DFT results

A neutral missing Ga atom (v_Ga) in AlGa2As2P (I-4m2, No. 119) (30-site supercell, all Δμ = 0 relative to the elemental phases) was studied in SCAN (remark: doubtful: it includes the strain energy of another functional's geometry), where its E_form equals 4.4 eV.

Within r²SCAN, a neutral missing Lu atom (v_Lu) in CdLu2S4 thiospinel (28-site supercell, all Δμ = 0 relative to the elemental phases) (remark: doubtful: it includes the strain energy of another functional's geometry) is found to have an E_form of 10.1 eV.